Crystal & Case & Theory & Remark & Result \\
\hline
amorphous InGaZnO_x (In/Ga/Zn molar ratio 1/1/4) & O atom (neighbours Ga at 1.86 Å (which has 4 O), Zn at 1.94 Å (4 O), In at 2.21 Å (5 O); 2.61 Å from the defect) at an O vacancy (charge +2; the missing O was bonded to 2 In and 2 Zn; nearest metals Zn at 2.4 Å, In at 2.4 Å, In at 2.4 Å, Zn at 2.9 Å and Zn at 3.4 Å) & r²SCAN & such values missed their lab check; a learned potential made the glass & quadrupole coupling C_Q of ¹⁷O 4.68 MHz; field-gradient asymmetry η 0.32 \\
amorphous indium zinc oxide with an atomic In:Zn ratio of 5:1 & O atom (bonded to 3 In and 1 Zn; 3.11 Å from the defect) at an O vacancy (charge +2; the missing O was bonded to 4 In; nearest metals In at 2.1 Å, In at 2.2 Å, In at 2.4 Å, In at 2.8 Å and In at 3.6 Å) & r²SCAN & such values missed their lab check; a learned potential made the glass & quadrupole coupling C_Q of ¹⁷O 4.59 MHz; field-gradient asymmetry η 0.78 \\
amorphous In-Ga oxide (In:Ga = 1:1) & O atom (bonded to 2 In and 1 Ga at 1.86 to 2.14 Å), defect-free, quenched sample 1 & HSE06 on r²SCAN geometries & such values missed their lab check; a learned potential made the glass & quadrupole coupling C_Q of ¹⁷O 4.96 MHz \\
Ga2O3 with an amorphous structure & O atom (bonded to 4 Ga; 3.40 Å from the defect) at interstitial H (charge +1; as a hydroxyl; nearest metals Ga at 2.3 Å, Ga at 2.6 Å, Ga at 2.7 Å, Ga at 2.8 Å and Ga at 2.9 Å) & LAK on r²SCAN geometries & such values missed their lab check; a learned potential made the glass; includes a lasting rearrangement of the glass & quadrupole coupling C_Q of ¹⁷O 2.01 MHz \\
amorphous In-Ga-Zn oxide (In:Ga:Zn = 1:2:1) & O atom (bonded to 3 Ga at 1.83 to 2.03 Å), defect-free, quenched sample 2 & r²SCAN with semicore states & such values missed their lab check; a learned potential made the glass & quadrupole coupling C_Q of ¹⁷O 5.23 MHz \\
amorphous In-Zn oxide (In:Zn = 1:1) & O atom (bonded to 2 In and 2 Zn at 1.95 to 2.23 Å), defect-free, quenched sample 1 & HSE06 on r²SCAN geometries & such values missed their lab check; a learned potential made the glass & quadrupole coupling C_Q of ¹⁷O -2.11 MHz \\
amorphous gallium zinc oxide with an atomic Ga:Zn ratio of 5:1 & O atom (bonded to 4 Ga; to 3 Ga without the defect; 3.70 Å from the defect) at an O vacancy holding one H (charge +1; as H on metal; the missing O was bonded to 3 Ga; nearest metals Ga at 1.7 Å, Ga at 1.8 Å, Ga at 2.2 Å, Ga at 3.5 Å and Ga at 3.5 Å) & LAK on r²SCAN geometries & such values missed their lab check; a learned potential made the glass & quadrupole coupling C_Q of ¹⁷O 3.12 MHz \\
amorphous InGaZnO4 of low density (5.53 g/cm³) & O atom (bonded to 1 In, 2 Ga and 1 Zn; 3.93 Å from the defect) at interstitial H (charge +1; as a hydroxyl; nearest metals Zn at 2.6 Å, In at 2.7 Å, In at 2.8 Å, Ga at 3.2 Å and Ga at 3.2 Å) & HSE06 on r²SCAN geometries & such values missed their lab check; a learned potential made the glass; includes a lasting rearrangement of the glass & quadrupole coupling C_Q of ¹⁷O 2.47 MHz \\
amorphous InGaZnO_x (In/Ga/Zn molar ratio 1/3/2) & O atom (bonded to 2 Ga and 1 Zn; to 1 In, 2 Ga and 1 Zn without the defect; 2.58 Å from the defect) at an O vacancy holding one H (charge -1; as H on metal; the missing O was bonded to 2 In and 1 Ga; nearest metals Ga at 1.8 Å, In at 1.8 Å, In at 2.0 Å, Ga at 3.2 Å and Ga at 3.2 Å) & r²SCAN & such values missed their lab check; a learned potential made the glass; it may ionize in a larger cell; metals trap two of the electrons, and in HSE06 such forms are almost never as stable as charge +1 & quadrupole coupling C_Q of ¹⁷O 5.64 MHz; field-gradient asymmetry η 0.63 \\
amorphous InGaZnO_x (In/Ga/Zn molar ratio 10/1/1) & O atom (neighbours Ga at 1.85 Å (which has 5 O), In at 2.13 Å (5 O), In at 2.20 Å (5 O), In at 2.21 Å (6 O); 2.43 Å from the defect) at interstitial H (charge -1; as H on metal; nearest metals In at 2.0 Å, In at 2.0 Å, In at 2.5 Å, In at 3.0 Å and Zn at 3.1 Å) & LAK on r²SCAN geometries & such values missed their lab check; a learned potential made the glass; usually not the lowest form at this charge & quadrupole coupling C_Q of ¹⁷O -2.12 MHz; field-gradient asymmetry η 0.54 \\
amorphous InGaZnO_x (In/Ga/Zn molar ratio 1/1/2) & O atom (neighbours Zn at 1.83 Å (which has 3 O), Ga at 1.85 Å (4 O), Zn at 1.95 Å (5 O); 3.5 Å from the defect) at an O vacancy holding one H (charge +1; as H on metal; the missing O was bonded to 1 Ga and 2 Zn; nearest metals Ga at 1.8 Å, Zn at 2.0 Å, Zn at 2.5 Å, Zn at 3.5 Å and Zn at 3.7 Å) & r²SCAN & such values missed their lab check; a learned potential made the glass & quadrupole coupling C_Q of ¹⁷O 4.58 MHz; field-gradient asymmetry η 0.58 \\
In2O3 with an amorphous structure & O atom (bonded to 4 In; 3.79 Å from the defect) at an O vacancy (charge +2; the missing O was bonded to 3 In; nearest metals In at 2.5 Å, In at 2.7 Å, In at 2.8 Å, In at 2.9 Å and In at 3.6 Å) & LAK on r²SCAN geometries & such values missed their lab check; a learned potential made the glass & quadrupole coupling C_Q of ¹⁷O -2.31 MHz \\